Compound	System	Theory	Remark	¹⁷O quadrupolar coupling constant C_Q [MHz]	Asymmetry parameter η of the electric field gradient tensor
InGaZnO4 (amorphous, low density, 5.24 g/cm³)	O atom (bonded to 1 Ga and 2 Zn; 3.02 Å from the defect) at an O vacancy holding two H (charge 0; as two H on metals; the missing O was bonded to 2 Ga and 1 Zn; nearest metals Ga at 1.7 Å, Ga at 1.9 Å, Zn at 3.4 Å, In at 3.9 Å and Ga at 4.1 Å)	r²SCAN	such values missed their lab check; a learned potential made the glass	4.72	0.48